Simulation summary

| formula | symmetry | method | result |
|---|---|---|---|
| orthorhombic LuFeO3 | Pnma | r2SCAN+U | bulk modulus 199 GPa |
| TaVRu2Sb2 | Pm, monoclinic | r²SCAN | volume 19 Å³/atom |
| tellurium(VI) fluoride (TeF6) | Pnma, orthorhombic | r2SCAN+rVV10 | electrons per atom (filled shells, Te 5s) 0.7; band centre from the valence band top (filled shells, Te 5s) -8.24 eV; electrons per atom (filled shells, Te 5p) 1.0; band centre from the valence band top (filled shells, Te 5p) -4.25 eV; electrons per atom (filled shells, F 2p) 5.5; band centre from the valence band top (filled shells, F 2p) -1.46 eV |
| AgScW2O8 | C2/c, monoclinic | r²SCAN | electrons per atom (filled shells, Ag 4d) 9.8; band centre from the valence band top (filled shells, Ag 4d) -1.31 eV; electrons per atom (filled shells, Sc 3d) 1.1; band centre from the valence band top (filled shells, Sc 3d) -4.16 eV; electrons per atom (filled shells, W 5d) 3.1; band centre from the valence band top (filled shells, W 5d) -5.30 eV |
| TiCrRhZn | F-43m | r2SCAN + SOC | orbital moments (spins along a, Ti) -0.010 μB; orbital moments (spins along a, Cr) -0.006 μB |
| PbC12N4H10Cl2 | P-1 | r2SCAN+rVV10 | nearest neighbours (C–H) 1.08 Å; nearest neighbours (C–N) 1.29 Å; nearest neighbours (C–C) 1.38 Å; nearest neighbours (H–Cl) 2.57 Å; nearest neighbours (Pb–N) 2.66 Å |
| Sr2Ir3PdGa4 | P-4m2, tetragonal | r²SCAN | colour CIELAB (L*) 81; colour CIELAB (a*) 1; colour CIELAB (b*) 3; colour CIELAB (C*) 3 |
| GePoO4 | I41/amd, tetragonal | r²SCAN | calculated least direct gap with spin-orbit coupling 2.91 eV |